Simulation summary

Calculations on polar orthorhombic (Pca21) Hf0.5Zr0.5O2 with Be on 3.12% of the cation sites and compensating vacancies on 1.56% of the O sites ((111) epitaxial film, biaxial strain of -2%, alloy modelled by one Zr16Hf15BeO63 SQS, spatially uniform switching via a tetragonal structure) with r2SCAN (remark: not checked against measurements; the tetragonal structure is distorted) yield a polarisation switching barrier of 33.0 meV per formula unit, an energy of the polarization-reversed state with respect to the starting state, for a fixed dopant arrangement of 17.2 meV per formula unit and a switched charge density along c divided by two (Ps) of 43.4 μC cm⁻².
With HSE06 on r2SCAN+rVV10 geometries, we obtain for antipolar orthorhombic (Pbca) HfO2 with Gd on 6.25% of the cation sites and compensating vacancies on 1.56% of the O sites (clamped to the polar phase's (001) plane at +3% biaxial strain, in its own lowest orientation, one quasi-random Hf30Gd2O63 cell) (remark: not checked against measurements; 4f levels left out) a highest occupied energy level vs. that of the ferroelectric Pca2_1 film, aligned on the anions of 0.02 eV and a CBM position referenced to the CBM of the polar Pca21 film, using anion alignment of 0.55 eV.
With HSE06 on r2SCAN geometries, we obtain for an O atom (bonded to 3 Ga; 2.88 Å from the defect) at interstitial H (charge -1; as H on metal; nearest metals Ga at 1.6 Å, Ga at 3.3 Å, Ga at 3.4 Å, Ga at 3.5 Å and Ga at 3.5 Å) in amorphous ternary oxide containing gallium and zinc in a mole ratio of 2 to 1 (remark: such values missed their lab check; a learned potential made the glass; usually not the lowest form at this charge) a C_Q (e²qQ/h) of ¹⁷O of 5.54 MHz.
Calculations on a tetragonal KNbO3(001) thin film (space group P4mm) with rhodium (001) top and bottom electrodes shorted together (film: 16 cation layers, terminations: NbO2 (bottom) and KO (top), electrodes: fcc Rh strained to the film, model: abrupt single-domain, polarization: up, spontaneously reversed from down) with PBEsol on r2SCAN+rVV10 geometries (remark: not checked against measurements; a band edge is near the Fermi level in r2SCAN+rVV10, so carriers may spill into the film) yield an out-of-plane electric field E_film (negative if opposed to the polarization P) of -0.4 MV/cm.
With r2SCAN, we obtain for a Ga atom (bonded to 5 O; 3.92 Å from the defect) at an O vacancy (charge 0; the missing O was bonded to 2 Ga; nearest metals Ga at 1.7 Å, Ga at 1.7 Å, Zn at 2.7 Å, Ga at 2.9 Å and Zn at 3.1 Å) in amorphous In-Ga-Zn-O (In:Ga:Zn = 1:4:1) (remark: such values missed their lab check; a learned potential made the glass; the sign means little, as η is near 1) a ⁷¹Ga quadrupolar coupling constant C_Q of 18.6 MHz and a quadrupole asymmetry parameter η of 0.99.
With r2SCAN, we obtain for an In atom (bonded to 5 O; to 7 O without the defect; 2.50 Å from the defect) at an O vacancy (charge +2; the missing O was bonded to 2 In and 2 Zn; nearest metals Zn at 2.2 Å, In at 2.3 Å, In at 2.5 Å, Zn at 2.5 Å and In at 3.4 Å) in amorphous In-Ga-Zn-O (In:Ga:Zn = 10:1:1) (remark: such values missed their lab check, which had only other elements; a learned potential made the glass) a C_Q (e²qQ/h) of ¹¹⁵In of 314 MHz and a quadrupole asymmetry parameter η of 0.38.
Calculations on a surface Ga atom (bonded to 3 N, and to Cl of the adsorbate; 0.1 Å below the adsorbate-free surface's top heavy atom; one of 2 alike) beside intact adsorbed TiCl4 on clean GaN(10-10) (adsorption density 1.01 nm⁻²) with r2SCAN ΔSCF on r2SCAN+rVV10 geometries (remark: its lab check passed, but had no case like this; partly dissociated, with a bond stretched by over 18%) yield a ΔBE(Ga 2p3/2) vs. the substrate peak of 0.97 eV, an initial-state Ga 2p3/2 chemical shift referenced to the substrate signal of 0.91 eV and a final-state contribution to the Ga 2p3/2 core-level shift relative to the substrate peak of 0.06 eV.
Calculations on a reaction intermediate of RhHCl2 + BH3 → RhH2Cl + BH2Cl (ligand exchange, gas phase) (triplet, with both the old and the new bonds, off the path) with ωB97X-D3(BJ) yield a Rh-Cl bond length (bond that breaks during the reaction) of 2.56 angstrom, a Mayer bond order of the reaction's scissile Rh–Cl bond of 0.39, a B-H bond length (bond that breaks during the reaction) of 1.36 angstrom, a Mayer bond order of the reaction's scissile B–H bond of 0.52, a Rh–H distance (bond formed in the reaction) of 1.73 angstrom and a Mayer bond index of the Rh-H bond that the reaction creates of 0.41.